Calculated properties

Compound, Space group, Theory, DOS at the Fermi level [per eV per atom]
Bi3 Pt1 Sr1, Pmn2_1, r2SCAN+rVV10, 0.42
V2CrCo, P4/mmm, r2SCAN meta-GGA, 0.77
Ag3In2Sn, Cmcm, r2SCAN meta-GGA, 0.37
Gd2MgGe2, P4/mbm, r2SCAN meta-GGA, 0.21
Co2 Ga3 Hf3 Ir1, P-62m, r2SCAN meta-GGA, 0.67
Rh12 Si7 Zr2, P-3, r2SCAN meta-GGA, 0.19
Ag1 Pd6 Pt1, Fm-3m, r2SCAN meta-GGA, 1.37
Au1 Ga1 La2, Amm2, r2SCAN meta-GGA, 0.79
A15 Zr3Au, -, r2SCAN meta-GGA, 0.92
Mn1 W1 Zr1, Imma, r2SCAN meta-GGA, 0.52
La2PtSn2, C2/m, r2SCAN meta-GGA, 0.62
Ag3 Y5, P4/mmm, r2SCAN meta-GGA, 0.62
Pt1 Ta1 Zn1, P-62m, r2SCAN meta-GGA, 0.45
Fe6 In1 Sc12, Im-3, r2SCAN meta-GGA, 0.87
Co2NiGa4, I4/mmm, r2SCAN meta-GGA, 0.43
W2Rh2Pt, C2/c, r2SCAN meta-GGA, 0.67